Simulation summary

We ran PET-OMat-S (machine-learned potential) on tetragonal CaAuZn2Ge in I4mm and found that its formation energy is -0.5 eV per atom.
When AlB2-type MgB2 is calculated with GGA-PBEsol, the formation energy is -0.1 eV per atom. Experimentally, it has a formation enthalpy of -13.3 kcal/mol, or -0.192 eV/atom (298 K).
We ran r2SCAN+rVV10 on monoclinic ordered Sn0.5Ge0.5As in Cm (remark: doubtful: it includes the strain energy of another functional's geometry) and found that its formation energy is -0.1 eV per atom.
We ran rVV10 on trigonal SrPbCu2O2S2 in P3m1 and found that its formation energy is -1.1 eV per atom.
We ran rev-vdW-DF2 on trigonal KScSe2 in P-3m1 and found that its formation energy is -1.7 eV per atom.
We ran WC on tetragonal ordered Sr1.5Ca0.5Li in P4/mmm and found that its formation energy is 0.0 eV per atom.
When SnGeSi in P3m1 is calculated with PET-OMat-S (machine-learned potential), the formation energy is 0.1 eV per atom.
When triclinic GaPOS3 in P1 is calculated with r2SCAN+D3(BJ) (remark: doubtful: it includes the strain energy of another functional's geometry), the formation energy is -1.0 eV per atom.
When V4WRu in Cmmm is calculated with PET-MAD-S 1.6 (machine-learned potential), the formation energy is -0.2 eV per atom.
When tetragonal YTi2AlC in P4/mmm is calculated with r²SCAN, the formation energy is -0.5 eV per atom.
We ran GGA-PBEsol on monoclinic Sr2MnHgO2Se2 in Cm and found that its formation energy is -1.6 eV per atom.
When La2MnFeO6 in R-3 is calculated with LDA (remark: doubtful: it includes the strain energy of another functional's geometry), the formation energy is -2.8 eV per atom.
We ran HSE06+D3(BJ) on triclinic Sn3SiS4Te4 in P1 and found that its formation energy is -0.3 eV per atom.
When orthorhombic KNaCu2Br4 in I222 is calculated with PET-OMat-S (machine-learned potential), the formation energy is -1.1 eV per atom.
We ran r2SCAN+SOC on orthorhombic NbW3CN3 in Amm2 and found that its formation energy is -0.5 eV per atom.
When trigonal CuSnSb in P3m1 is calculated with RPA@r2SCAN (remark: doubtful: it includes the strain energy of another functional's geometry), the formation energy is 0.1 eV per atom.
When orthorhombic ZrTaNiSi3 in Amm2 is calculated with HSE06, the formation energy is -0.5 eV per atom.
When WTlOI2Br2 in C2/m is calculated with LDA, the formation energy is -1.3 eV per atom.
We ran LDA on cubic MgLaScCd in F-43m and found that its formation energy is -0.2 eV per atom.
When tetragonal ZrMnPt in P4/nmm is calculated with MS2 (remark: not the ground state; doubtful: it includes the strain energy of another functional's geometry), the formation energy is -0.4 eV per atom.
We ran LDA on tetragonal CaCoSn in P4/nmm and found that its formation energy is -0.4 eV per atom.
When monoclinic Ba2CN2Br2 in C2/m is calculated with PET-MAD-S 1.6+D3(BJ) (machine-learned potential), the formation energy is -1.8 eV per atom.
When tetragonal YTiWIr2 in I-4m2 is calculated with LDA (remark: doubtful: it includes the strain energy of another functional's geometry), the formation energy is -0.5 eV per atom.
When cubic Co7Ag in Fm-3m is calculated with GGA-PBEsol, the formation energy is 0.2 eV per atom.
We ran rev-vdW-DF2 on rhombohedral ordered CdS0.25Se0.75 in R-3m (remark: doubtful: it includes the strain energy of another functional's geometry) and found that its formation energy is -0.5 eV per atom.
We ran LDA on tetragonal BaHgAsH in P4/nmm and found that its formation energy is -0.7 eV per atom.
We ran WC on tetragonal BaCu2Si2N in I4/mmm and found that its formation energy is -0.5 eV per atom.
We ran r²SCAN on tetragonal Ti4Ga3Hg in I4/mmm and found that its formation energy is -0.4 eV per atom.
When SrCaPb2TeSeS2 in Pm is calculated with PET-OMat-S (machine-learned potential), the formation energy is -1.2 eV per atom.
When orthorhombic Rb3AuI2 in Immm is calculated with r²SCAN, the formation energy is -1.3 eV per atom.
When tetragonal ordered Sr0.5Ca0.5O in I41/amd is calculated with LDA (remark: doubtful: it includes the strain energy of another functional's geometry), the formation energy is -3.2 eV per atom.
When orthorhombic CaLaCu4 in Imm2 is calculated with PET-OMat-S (machine-learned potential), the formation energy is -0.2 eV per atom.